Computed values

crystal	space group	method	volume per atom [Å³/atom]
zirconium niobium vanadium nitride ZrNbVN$_3$	#8	PBEsol	10.4